crystal; symmetry; theory; result
cubic intermetallic La4PtIn12; Im-3m; r²SCAN; "shortest Pt–In bond length 2.74 Å; smallest indium–indium separation d_min 3.16 Å; shortest La–In bond length 3.39 Å"
Th3Au2Si4; C2/m; r²SCAN; average interband ε₂ between 800 and 2500 nm 39
AgPdF6; P-1; r²SCAN; "band gap pressure coefficient -13.7 meV/GPa; calculated derivative of the band gap with respect to ln V 0.48 eV; calculated derivative of the smallest direct gap with respect to ln V -0.31 eV; log-log slope of magnetic moment versus volume 0.05; B 35.2 GPa"
rhombohedral strontium selenide Sr4Se3; R-3m; r²SCAN+rVV10; "modulus of rigidity 19.2 GPa; modulus of elasticity in tension 48.7 GPa; Poisson's ratio ν 0.27; volumetric mass density 4.06 g/cc; B 34.9 GPa; universal elastic anisotropy index 0.10"
hexagonal intermetallic Ti3Rh2IrGa3; P-62m; r²SCAN; "average atomic basin volume of titanium from Bader analysis 10.0 Å³; average atomic basin volume of rhodium from Bader analysis 20.4 Å³; average atomic basin volume of iridium from Bader analysis 20.9 Å³; average atomic basin volume of gallium from Bader analysis 14.1 Å³"
triclinic C32H26Mn2N4O10; P-1; r²SCAN+rVV10; "per-atom electron population of the occupied C(2p) states 2.5; occupied C 2p band centre relative to the VBM -6.25 eV; per-atom electron population of the occupied O(2p) states 4.8; occupied O 2p band centre relative to the VBM -4.69 eV"
Pt2Cu3Zn; Cmmm; r²SCAN; "real dielectric function ε_1(633 nm) -7.9; imaginary dielectric function ε_2(633 nm) 19"
hexagonal gold rhodium oxide AuRhO2; P6_3/mmc; r²SCAN shifted to the HSE06 gap; "long-wavelength refractive index 3.11; high-frequency dielectric constant ε_∞ 9.70; refractive index at 589 nm 3.61; Δn(λ → ∞) 0.237; Δn(589 nm) 0.343; direct optical absorption onset E_onset at 1 μm⁻¹ 2.55 eV"